formula, space group, case, functional, result
ordered Mo₀.₈₇₅W₀.₁₂₅N, C2/m, -, DFT-PBEsol, energy of formation -0.56 eV per atom
Mg₄Rh₂PtAu, R3̄m, "(101̄0) facet, film thickness 6.4 Å", BEEF-vdW, density of states within about 0.2 eV of the Fermi level 0.402 states/eV per atom